Computed values

## Ta4Au [#69], (001)-oriented surface, 11.3 Å slab
BEEF-vdW results
remark: doubtful: it includes the strain energy of another functional's geometry
E_surf: 2.5 J m⁻²

## ScCuOS [#129], (100)-oriented surface, 12.6 Å slab
DFT-HSE06 results
remark: doubtful: it includes the strain energy of another functional's geometry
E_surf: 0.9 J m⁻²

## WRh5 [#189], (10-10)-oriented surface, 4.1 Å slab
MACE-MPA-0 (machine-learned potential) results
E_surf: 2.4 J m⁻²

## MoPd2 [#166], (11-20)-oriented surface, 11.0 Å slab
BLYP results
remark: doubtful: it includes the strain energy of another functional's geometry
E_surf: 1.3 J m⁻²

## NiAl [P3m1], (11-20) surface, 8.2 Å film
DFT-PBEsol results
E_surf: 1.7 J m⁻²

## SrAuIn [#62], (100)-oriented surface, 7.7 Å slab
DFT-PBEsol results
E_surf: 0.9 J m⁻²

## Cr2As [#129], (001)-oriented surface, 18.7 Å slab
PET-OMat-S (machine-learned potential) results
E_surf: 1.0 J m⁻²

## Pt2Cu5Ge [Pbam], (100) surface, 13.1 Å film
DFT-PBEsol results
E_surf: 1.9 J m⁻²

## Au3AgIn5 [#119], (100)-oriented surface, 9.2 Å slab
WC results
remark: doubtful: it includes the strain energy of another functional's geometry
E_surf: 0.8 J m⁻²

## wolframite-type FeVO4 [P2/c], (001) surface, 7.1 Å film
DFT-PBEsol results
remark: not the ground state
E_surf: 1.1 J m⁻²

## BaPt2In [#194], (10-10)-oriented surface, 4.0 Å slab
MACE-MPA-0 (machine-learned potential) results
E_surf: 0.8 J m⁻²

## NiAu2CuSn2 [Immm], (001) surface, 12.7 Å film
SCAN+rVV10 results
remark: doubtful: it includes the strain energy of another functional's geometry
E_surf: 1.0 J m⁻²